First-principles data

r²SCAN+SOC predicts that Sn_In in Ag7Au3In2 [P2/m] (site fraction 1/4) (remark: doubtful: it includes the strain energy of another functional's geometry) has a substitutional energy of 0.25 eV. MGGAC gives Co3MoSi5 [P3m1] an average DOS within approximately ±0.2 eV of the Fermi level of 0.197 states/eV per atom. r²SCAN+rVV10 predicts that neutral V_F in F6GaY [Fm-3m] (32-atom supercell, referenced to the pure elements) has a defect formation energy of 6.30 eV. HSE06 predicts that the (11-20) surface of Ag6Cu [R-3] (3.7 Å film) has an average DOS within approximately ±0.2 eV of the Fermi level of 0.236 states/eV per atom. PBEsol predicts that neutral Zr_i in CuSe3TlZr [Cmcm] (36-atom supercell, referenced to the pure elements) has a defect formation energy of 0.80 eV. PBEsol predicts that Ge_Sb in O4SbSc [I41md] (site fraction 1/4) has a total spin moment m_s of the cell of 0.924 μB and a largest on-site spin moment of 0.171 μB. r2SCAN predicts that Mg_In (next to 3 P and 1 Sb) in GaIn2P2Sb [Cm] (site fraction 1/12) has an a-axis length of 14.03 Å, a unit-cell edge length b of 4.117 Å, a c lattice constant of 6.049 Å, a mean dopant-site bond length (CN = 4) of 2.592 Å and a volumetric strain based on volume per atom of -0.628 %. r²SCAN+rVV10 gives As_Sb in S3SbSc4 [P63/mmc] (site fraction 1/6) an average DOS within approximately ±0.4 eV of the Fermi level of 0.453 states/eV per atom. MACE-MPA-0 (machine-learned potential) predicts that Sb_S (site 1 of 2) in IrKS2 [R3m] (site fraction 1/14) has a substitutional energy of 1.63 eV. HSE12s gives the (11-20) surface of CaScPt2Ga2 [P-3m1] (8.7 Å film) an average DOS within approximately ±0.2 eV of the Fermi level of 0.499 states/eV per atom. PBEsol gives TiPt2Zn2 [C2/m] (remark: without LO-TO splitting) a maximum zone-center phonon frequency (no LO-TO splitting) of 252 cm^-1. OFR2 predicts that the (111) surface of L12 TiAl3 [Pm-3m] (11.4 Å film) has a calculated bandgap energy of 0.00 eV. Measurements on bulk TiAl3 (phase not stated) find a band gap of 0 eV (metallic, no gap). PET-MAD-S 1.6+D3(BJ) (machine-learned potential) gives CdSSe2Zn2 [I-4m2] a wavenumber of the lowest-lying optical phonon at the Brillouin zone centre (negative if imaginary) of 45.94 cm^-1. HSEsol gives a (010) slab of AlCuNi [Cmcm] (17.6 Å thin film) a work function of 4.76 eV. HSEsol gives the (001) surface of Sc2InN3 [Cmcm] (6.8 Å film) a conduction band minimum below the vacuum level of 2.23 eV. HSE06 gives Re_Sr in strontium stannate [Imma] (site fraction 1/8) (remark: doubtful: the moment doesn't fit the electron count, so bands are partly filled on this k-mesh) a calculated largest E_g near the Fermi energy of 1.203 eV, a calculated E_LUMO − E_HOMO of 0.000 eV, a total spin moment m_s of the cell of 3.25 μB and a largest on-site spin moment of 2.244 μB. Experimentally, undoped SrSnO3 (Pnma) has a band gap of 4.0 eV (approximate value).